Simulation summary

formula; symmetry; functional; absolute value of the Seebeck coefficient S at n = 10¹⁸ cm⁻³ (n-type, same model) [μV K⁻¹]; m*_DOS (electrons, HSE06 bands) [m₀]
YAlN2; Pmc21; PBEsol, with HSE06's band energies; 320; 0.34